| Crystal | Space group | System | Method | Typical spacing from one aluminum atom to the closest other aluminum atom [angstrom] | Typical separation of Al from its nearest Ni neighbour [angstrom] | Typical spacing from one nickel atom to the closest other nickel atom [angstrom] |
|---|---|---|---|---|---|---|
| AlNi₃ | Pm3̄m | aluminum atoms randomly occupying nickel lattice sites, 4% of Ni sites or 2.9 defects per 100 total sites, initial magnetic moments parallel | GGA-PBEsol | 3.25 | 2.45 | 2.46 |